tetragonal Zr3Te [No. 82], (110) surface plane / RPBE / DFT-RPBE adsorption energy E_ads of H -0.94 eV
A15 Nb3Sn [Pm-3n] / LDA / ρ_calc 9.27 g/cm3 / ΔE vs. competing phases -63 meV/atom / N(EF) 1.82 per eV per atom [lab value: density = 8.95 g/cm³ (Cr3Si type)]
Tb2NiRh2 [Cmce] / GGA-PBEsol / ρ_calc 10.50 g/cm3 / ΔE vs. competing phases 52 meV/atom / N(EF) 0.54 per eV per atom
trigonal Ni2NaS2 [No. 164], (0001) surface plane, slab: large / the study of adsorption in BEEF-vdW (on RPBE's structures) / BEEF-vdW error estimate for E_ads(Cl) 0.16 eV
triclinic Ga7Fe9O24 [No. 1] / r²SCAN+U / ΔHf -1.9 eV per atom
cubic Co23Zr6 [No. 225] / r²SCAN+rVV10 / K0 179 GPa
trigonal GeSb4S7 [No. 164] / HSE / theoretical band gap 0.8 eV
rhombohedral Ga2Sr3O6 [No. 167] / HSE / mean atomic volume 16 Å³/atom
monoclinic ZnCu2GeTe2S2 [No. 5], (31-1) surface plane / r²SCAN (remark: may be polar) / surface energy σ 0.4 J/m^2
monoclinic Ru6V5Ge [No. 10] / r²SCAN / mean atomic volume 13 Å³/atom
tetragonal SnVRh2 [No. 139] / r²SCAN (remark: the magnetic order is undecided) / maximum local magnetic moment 1.68 μ_B / magnetic polarization J 0.36 T / abs((N_↑ − N_↓)/(N_↑ + N_↓)) at EF 61 % / energy of the lowest non-ferromagnetic order relative to the ferromagnetic state 0.0 meV per magnetic atom
CaCu5-type Fe5Gd / r²SCAN / ρ_calc 7.98 g/cm3 / ΔE vs. competing phases 9 meV/atom / cohesive energy of the solid 4.55 eV per atom / N(EF) 0.72 per eV per atom
PtAuAsS2 [Cmc21] / r²SCAN / K0 87 GPa
Heusler InPd2Lu / r²SCAN / elastic shear modulus 42 GPa / elastic modulus 113 GPa
orthorhombic CdLi2Cl4 [No. 74] / r²SCAN+rVV10 / ρ_calc 3.02 g/cm3 / ΔE vs. competing phases 5 meV/atom / cohesive energy of the solid 3.23 eV per atom
rhombohedral MgCaO2 [No. 166] / r²SCAN+rVV10 / mean atomic volume 11 Å³/atom
orthorhombic AlV5C2 [No. 71], (011) surface plane / r²SCAN / work function φ 3.9 eV
12R-FeLiRb2F6, (01-12) surface plane / r²SCAN+U / surface energy σ 0.3 J/m^2
triclinic TiZr16Pb15O48 [No. 1], no spin / r²SCAN / ΔHf -2.7 eV per atom
orthorhombic W5V6Ti [No. 71], compare: elements / GGA-PBEsol / GGA-PBEsol atomic volume 14.22 Å³/atom / PBEsol formation energy -0.057 eV per atom / largest atomic magnetic moment calculated with the PBEsol functional 0.00 μ_B
AlNb2C MAX phase [No. 194] / r²SCAN+rVV10 / K0 189 GPa [lab value: bulk modulus = 208 GPa (anvil cell compression)]
orthorhombic VMg2BiO6 [No. 63] / r²SCANh / net magnetic moment μ 0.0 μ_B/atom
hexagonal Ga3Ti5Mg [No. 193], (10-10) surface plane / r²SCAN / surface energy σ 1.6 J/m^2
monoclinic InPt8Na15H16F64 [No. 5] / r²SCAN / ΔHf -2.1 eV per atom
olivine-type Mg2SiS4 / HSE / net magnetic moment μ 0.0 μ_B/atom
Sr3Hf2O7 [Ccce], neutral O vacancy / r²SCAN / net moment change per monovacancy (ΔM_vac) 0.00 μ_B
rhombohedral Sr3B2O6 [No. 167] / r²SCAN / position of the hole polaron level relative to the valence band edge 2.13 eV / EST(h⁺) 0.753 eV
monoclinic Zr5LaN4 [No. 12] / r²SCAN / elastic shear modulus 92 GPa / elastic modulus 234 GPa
rhombohedral COS [No. 160] / r²SCAN+rVV10 / ρ_calc 1.64 g/cm3 / ΔE vs. competing phases 162 meV/atom / cohesive energy of the solid 5.07 eV per atom
HgInAsSe [R3m] / HSE / theoretical lowest direct bandgap 0.17 eV / theoretical band gap with SOC 0.05 eV
tetragonal Nb5Ba2O9 [No. 123], (001) surface plane / r²SCAN (remark: on the BaO side of (001), next to Ba and O) / DFT-r2SCAN reaction barrier for H2 dissociation starting from the free molecule and clean surface 0.27 eV / r2SCAN final-state (FS) energy of H2 split into neighbouring adsorbates 0.26 eV / r2SCAN transition-state energy for H2 dissociation 0.27 eV
tetragonal TmSm2Si2 [No. 127], B interstitial / r²SCAN (remark: 4f moments left out) / binding energy for single-B insertion -0.43 eV / relaxation volume Ω_rel of an interstitial boron atom 10.0 Å^3 / net cell magnetic moment change ΔM for one added B atom -2.44 μ_B